Calculations on Re4FeAlB2 (No. 187) with r²SCAN yield a crystal density of 13.99 g/cc, an energy above the convex hull of competing phases of 338 meV atom⁻¹, a cohesive energy (E_coh) of 6.32 eV per atom and a DOS at EF of 0.60 per eV per atom.

With r2SCAN+U, we obtain for MgCo2O3 (No. 123) a V/N of 10 Å³ per atom.

Calculations on YBiCo2Se5 (Cmcm) with r2SCAN+rVV10 yield a ΔEf of -0.7 eV per atom.

With HSE, we obtain for ZnCo4S5 (No. 119) a calculated lowest direct bandgap of 2.82 eV.

Calculations on Ca3Nd3Cu3AlO12 (No. 129) with r2SCAN linear response yield a width of the magnon spectrum calculated by linear response of 627 meV, a paramagnetic Curie temperature θp from linear-response theory of -305 K, a magnon velocity from linear response of 188.2 km/s and a mean-field Néel temperature T_N from linear-response theory of 475 K.

With r2SCAN+rVV10, we obtain for Cu4AuPO4 (No. 2) a crystal density of 7.73 g/cc, an energy above the convex hull of competing phases of 35 meV atom⁻¹, a cohesive energy (E_coh) of 4.62 eV per atom and a DOS at EF of 0.11 per eV per atom.

Calculations on Sr4SiSe2 (No. 12) with PET-MAD, harmonic, on a structure that the potential relaxed and DFT didn't yield a lowest Γ-point optical phonon frequency from a machine-learned potential (negative if imaginary) of 12 cm⁻¹, a highest zone-centre mode wavenumber from an ML force field neglecting LO/TO splitting of 255 cm⁻¹, a lowest phonon frequency at cell-doubling wavevectors from a machine-learning potential (negative if imaginary) of 5 cm⁻¹, a frequency of the most unstable phonon mode with a machine-learned interatomic potential (negative, or 0 if all modes are stable) of 0 cm⁻¹, a maximum phonon frequency (machine-learning potential) of 263 cm⁻¹ and a mean phonon frequency ⟨ω⟩ (MLIP) of 119 cm⁻¹.

Calculations on Sb2N2S3F12 (No. 5) with HSE yield a calculated lowest direct bandgap of 3.88 eV.